DFT results

At the r2SCAN+rVV10 level, La6SiSb2Se3 (C2/m) shows a width of the hyperbolic frequency range of 0.00 eV and an average interband ε₂ between 800 and 2500 nm of 3.1.
At the r2SCAN+U+rVV10 level, CsCrCl3 (C2/c) shows an electron effective mass along b of 6.8 m₀, an electron effective mass m_e* at 15° to [101] of 7.5 m₀ and an electron effective mass m_e* at 5° to [10−1] of 32 m₀.
At the r2SCAN level, SrAg2Se2 (strontium silver selenide) (#166) shows a density of states effective mass for electrons of 0.11 m₀, a 300 K effective density of conduction-band states N_C of 8.9e+17 per cm³, an energy separation between the two lowest conduction bands of 2.88 eV, an effective mass (holes) of 0.41 m₀, a m*_DOS,h of 1.1 m₀ and a valence-band effective DOS at 300 K of 3e+19 per cm³.
At the r2SCAN+rVV10 shifted to the HSE06 gap level, BrHTeZr (#160) shows a long-wavelength refractive index of 2.95, a high-frequency dielectric constant ε_∞ of 8.69, a refractive index n (λ = 589 nm) of 3.46, an optical birefringence (λ → ∞) of 0.321, a birefringence value (Δn) at λ = 589 nm of 0.657 and a threshold energy for direct absorption of 1 per micrometer of 2.44 eV.
At the HSE06 level, chalcopyrite AsGa2Sb shows a calculated VBM–CBM gap of 1.07 eV. As measured, GaAs0.5Sb0.5 (alloy, F-43m) has a band gap of 0.81 eV.
According to HSE06, Ba2CeNbO6 (barium cerium niobium oxide) (#87) has a calculated E_g^dir of 2.00 eV.
According to r2SCAN, Li4InTaO6 (lithium indium tantalum oxide) (#5) has an average QTAIM charge of Li of 0.91 e, an average QTAIM charge of In of 1.92 e, an average QTAIM charge of Ta of 2.97 e and an average QTAIM charge of O of -1.42 e.
At the r2SCAN level, intermetallic WPd4Cu (#47) shows a nearest-neighbour spacing d(Pd–Pd) of 2.67 Å, a Pd–Cu nearest-neighbor distance of 2.68 Å and a W–Pd nearest-neighbor distance of 2.69 Å.